Simulation summary

[r2SCAN] Ca2LaN4V in Pmn2_1: averaged LO-phonon energy E_LO = 62 meV
[r2SCAN+U and HSE06] Ca2AlVO5 in Cm: electronic dielectric constant = 3.70, ε_0 − ε_∞ = 10.0, refractive index (RI) = 1.92, Δn = 0.198, R (below E_g) = 0.100, α_el = 12.2 Å³ per formula unit
[r2SCAN+SOC] anti-Ruddlesden-Popper Ca4Sb2O in I4/mmm, electrons: peak relaxation-time-normalized power factor at 600 K with S at least 100 μV K⁻¹ in absolute value = 7.5 ×10¹⁰ W/(m K² s), peak relaxation-time-normalized power factor at 900 K with S at least 100 μV K⁻¹ in absolute value = 16 ×10¹⁰ W/(m K² s)
[HSE06+SOC] F3La in P6_3/mmc, electron transport (remark: The electrons are so heavy that they may hop rather than move in bands, which the calculation assumes): Seebeck coefficient (1e+18 cm⁻³ doping, 600 K) = -867 μV K⁻¹, Seebeck coefficient (1e+19 cm⁻³ doping, 600 K) = -668 μV K⁻¹, Seebeck coefficient (1e+20 cm⁻³ doping, 600 K) = -470 μV K⁻¹, Seebeck coefficient (1e+21 cm⁻³ doping, 600 K) = -273 μV K⁻¹
[r2SCAN+rVV10 and HSE06] ZnMnGa4Se8 in P-4: frequency ω of the strongest infrared-active mode = 238 1/cm, integrated molar absorption coefficient of the strongest IR band = 612 km/mol, total infrared intensity = 2645 km/mol, highest polar LO phonon frequency = 277 1/cm
[r2SCAN+SOC] Na2B12H12 in P21/c, electrons: Seebeck coefficient (1e+18 cm⁻³ doping, 900 K) = -561 μV K⁻¹, Seebeck coefficient (1e+19 cm⁻³ doping, 900 K) = -364 μV K⁻¹, Seebeck coefficient (1e+20 cm⁻³ doping, 900 K) = -178 μV K⁻¹
[r2SCAN+SOC] O4Sc4Se3 in Amm2, electron transport (remark: The undoped crystal's own electrons and holes change the coefficient by 10 μV/K or more up to 10¹⁸ per cm³ at 900 K, and the second set's often at heavier doping and lower temperature too. Those values hang on the gap, and on giving electrons and holes the same relaxation time. r2SCAN usually makes a gap too narrow. HSE06 gives these bands a gap of 1.39 eV): maximum S²σ/τ at 300 K = 29 ×10¹⁰ W/(m K² s), maximum S²σ/τ at 600 K = 56 ×10¹⁰ W/(m K² s), maximum S²σ/τ at 900 K = 77 ×10¹⁰ W/(m K² s)
[r2SCAN] Ta2O5 in Cm: maximum longitudinal piezoelectric stress coefficient = 1.56 C/m2, largest longitudinal piezoelectric modulus d = 5.7 pC/N, highest piezoelectric d constant for shear deformation = 10.3 pC/N, magnitude of the hydrostatic piezoelectric coefficient d_h = 2.2 pC/N, maximum longitudinal piezoelectric voltage coefficient = 19.9 mV m/N, maximum piezoelectric coupling k² for the thickness mode = 2.5 %
[r2SCAN+SOC] BaCuScSe3 in Cmcm (remark: The undoped crystal's own electrons and holes change the coefficient by 10 μV/K or more up to 10¹⁸ per cm³ at 900 K, and the second set's often at heavier doping and lower temperature too. Those values hang on the gap, and on giving electrons and holes the same relaxation time. r2SCAN usually makes a gap too narrow. HSE06 gives these bands a gap of 1.37 eV): conductivity-to-relaxation-time ratio (undoped, a direction, 600 K) = 0.0023 ×10¹⁸ per Ω m s, conductivity-to-relaxation-time ratio (undoped, a direction, 900 K) = 0.063 ×10¹⁸ per Ω m s, intrinsic b-axis conductivity per unit relaxation time (σ_b/τ) at T = 600 K = 0.00066 ×10¹⁸ per Ω m s, intrinsic b-axis conductivity per unit relaxation time (σ_b/τ) at T = 900 K = 0.017 ×10¹⁸ per Ω m s, σ_c/τ (undoped, 600 K) = 0.00095 ×10¹⁸ per Ω m s, σ_c/τ (undoped, 900 K) = 0.026 ×10¹⁸ per Ω m s
[r2SCAN+SOC] PbSe in P6_3mc, mobile holes (h⁺) (remark: The undoped crystal's own electrons and holes change the coefficient by 10 μV/K or more up to 10¹⁸ per cm³ at 300 K, up to 10¹⁹ at 600 K and up to 10²⁰ at 900 K, and the second set's often at heavier doping and lower temperature too. Those values, of which some even have their sign reversed, hang on the gap, and on giving electrons and holes the same relaxation time. r2SCAN usually makes a gap too narrow. HSE06 gives these bands a gap of 0.11 eV): maximum S²σ/τ at 300 K = 5.3 ×10¹⁰ W/(m K² s), maximum S²σ/τ at 600 K = 19 ×10¹⁰ W/(m K² s), maximum S²σ/τ at 900 K = 37 ×10¹⁰ W/(m K² s)
[r2SCAN+rVV10] Al2GaTe3 in C2/m: mean Ga on-site force constant = 125 N/m, mean Al on-site force constant = 133 N/m, mean Te on-site force constant = 107 N/m
[r2SCAN and r2SCAN+rVV10] HgSe4SiTl2 in I-42m: total (electronic + ionic) dielectric constant = 25